DFT results

CoNi3(10-11) (R-3m), Ni-terminated, with Ni and Co beneath / DFT-r2SCAN / electron work function 4.66 eV
SrIr2B2 (Fddd), (001) surface, ending in Ir over SrB2 / DFT-r2SCAN / E_surf 1.95 J/m2